At the PBEsol on r2SCAN+rVV10 geometries level, a free-standing (111) slab of polar orthorhombic (Pca21) ZrO2 with 3 cation layers (polar axis c, with 4 × (O replaced by 2 F) on each face per 46 Å² cell) (remark: not checked against measurements; includes the effect of the field from its faces' net charge; it may have no barrier to the lower form; only metastable) shows a slab excess energy over the bulk crystal and isolated HF and H2O at 0 K, divided by the combined area of both faces of -0.869 J m-2, an energy with respect to the bulk monoclinic (P21/c) phase and isolated HF and H2O molecules at 0 K of -361.5 meV per cation and a total-energy change per oxygen atom of the bare film replaced by 2 F, with uptake of HF and release of H2O (exothermic if negative) of -1.501 eV.

At the r2SCAN+rVV10 level, a free-standing (011) slab of polar orthorhombic (Pca21) Hf0.5Zr0.5O2 with 8 cation layers (polar axis c, Hf and Zr in alternate planes, with 3 NH3 taken up on each face per 37 Å² cell) (remark: not checked against measurements; includes the effect of the field from its faces' net charge) shows a slab energy in excess of the bulk crystal and free NH3 at 0 K, divided by the total area of both surfaces of 0.568 J m-2 and a ΔE vs. bulk m-phase (P21/c) and free NH3 at 0 K of 204.8 meV per cation.

At the LDA on r2SCAN+rVV10 geometries level, a free-standing (011) film of 8 cation layers cut from polar orthorhombic (Pca21) HfO2 (polar axis c, with 1 × (O replaced by 2 Cl) on each face per 37 Å² cell) (remark: not checked against measurements; includes the effect of the field from its faces' net charge; it may have no barrier to the lower form; only metastable) shows a slab excess energy over the bulk crystal and isolated HCl and H2O at 0 K, divided by the combined area of both faces of 0.919 J m-2 and an energy with respect to the bulk monoclinic (P21/c) phase and isolated HCl and H2O molecules at 0 K of 314.8 meV per cation.